With PET-OMAD-S (machine-learned potential), we obtain for the (010) surface of TaNbAsP (space group Imm2) (3.4 Å film) a surface energy of 2.1 J/m².

With DFT-LDA, we obtain for a (11-20) slab of GaVC2 (space group R3m) (4.9 Å thick) (remark: doubtful: it includes the strain energy of another functional's geometry) a surface energy of 2.3 J/m².

Calculations on Tl$_2$WCl$_6$(110) surface (space group Fm$\bar{3}$m) (7.1 Å thick film) with GGA-PBE yield a surface energy of 0.1 J/m².

Calculations on the Sb$_{Si}$ defect (site 2 of 2) in V$_6$Ni$_{16}$Si$_7$ G-phase (1 in every 7 substituted) with DFT-LDA (remark: doubtful: it includes the strain energy of another functional's geometry) yield a substitution energy of 3.4 eV.

With DFT-LDA, we obtain for Zr$_3$C$_2$ (space group R$\bar{3}$c) (remark: doubtful: it includes the strain energy of another functional's geometry) a formation energy of -0.7 eV per atom.

Calculations on Cd$_2$ZnTe$_3$ (space group P3m1) with DFT-LDA yield a calculated band gap of 0.4 eV.

Calculations on ZnSnO$_3$(100) surface (space group C2/m) (19.0 Å thick film) with rigid-ion Morse (force field) yield a surface energy of 1.0 J/m².

With GGA-PBE, we obtain for Zn$_4$Sn$_2$SiGeO$_{12}$ (space group R3) a volume of 10 Å³ per atom.

Calculations on HfTi$_3$N$_4$ (space group C2/m) with GGA-PBE yield a volume of 10 Å³ per atom.

Calculations on Cd3HgSTe2Se (space group Cm) with r²SCAN yield a lattice constant a of 8.909 Å, a lattice constant b of 8.919 Å and a lattice constant c of 6.261 Å.

With MACE-MPA-0 (machine-learned potential), we obtain for CoCuAl$_2$(110) surface (space group P4/mmm) (6.1 Å thick film) a surface energy of 1.5 J/m².

Calculations on the Nb$_{W}$ defect (next to 3 S and 3 Te) in W$_2$S$_2$SeTe (space group P3m1) (1 in every 8 substituted) with r2SCAN+D3(BJ) yield a lattice constant a of 3.312 Å, a lattice constant c of 12.91 Å, a mean distance from the doped site to its 6 nearest neighbours of 2.589 Å and a change in volume per atom of 0.718 %.